Calculated properties

Mo diffusion along the symmetric tilt grain boundary of hcp Ru with boundary plane (10-11) and tilt axis [1-210] was studied in RPBE (remark: the same calculation in r2SCAN missed its lab check), where its migration barrier of the Mo_Ru–V_Ru complex in the [1-210] direction equals 1.75 eV and its migration barrier of the Mo_Ru–V_Ru complex in the [10-1-2] direction equals 2.40 eV.